Q: What does DFT-PBEsol give for Cs<sub>3</sub>VCr<sub>2</sub>F<sub>12</sub> (Amm2)?
A: The formation energy is -2.8 eV/atom.

Q: What does SCAN give for the neutral Mg vacancy in ordered Mg<sub>0.5</sub>Zn<sub>0.5</sub>O (Cm) (under -2% of biaxial strain in the (10-10) plane, 32-atom cell, from the pure elements) (remark: doubtful: it includes the strain energy of another functional's geometry)?
A: The formation energy is 9.1 eV.